Computed values

We ran GLLB-SC on Ba₂H₇Re (Cm, monoclinic) (-0.8% biaxial strain parallel to (001)) and found that its calculated band gap is 3.1 eV. When Ga₅InP₆ (P31m, trigonal) is calculated with LAK, the calculated band gap is 2.1 eV.